First-principles data

According to isotropic Eliashberg theory in PBEsol, Ba3Au (P-3m1) has a superconducting critical temperature T<sub>c</sub> from the isotropic Eliashberg equations of 0.0 K.